compound & symmetry & case & theory & remark & ΔEf relative to the most stable C site (Hf-rich limit set by E_f = 0 for a native defect) [eV] & ΔEf relative to the most stable C site (Al-rich limit set by E_f = 0 for a native defect) [eV] & E_f − E_f,min for C sites at mid-range chemical potentials [eV] \\
\hline
HfAl & Cmcm & (C_i + v_Hf) complex & r2SCAN & not checked against measurements; a lower pair with a displaced host atom isn't counted; only metastable, as the same atoms are lower as a pair & 3.97 & 2.64 & 3.30 \\